## amorphous-phase InGaZnO₄, In atom (bonded to 6 O; 2.91 Å from the defect) at interstitial H (charge +1; as a hydroxyl; nearest metals Zn at 2.2 Å, Ga at 2.4 Å, In at 2.7 Å, Ga at 2.8 Å and In at 2.9 Å)
r2SCAN results
remark: such values missed their lab check, which had only other elements; a learned potential made the glass
¹¹⁵In NQCC (C_Q): 152 MHz
quadrupolar asymmetry: 0.71

## amorphous SiO2 with 4.1 OH per nm², band of the rock of CH3 bonded to O (4 modes per cell) at the reacting site after the step O-H* + Si(nPr)(OMe)3 → O-Si(nPr)(OMe)2* + MeOH, 1.5 nm² cell
rev-vdW-DF2 results
remark: such values missed their lab check in r2SCAN+rVV10; one small patch, and a learned potential made the glass; the product may have lower forms
harmonic band position averaged over modes with intensities as weights: 1160 cm^-1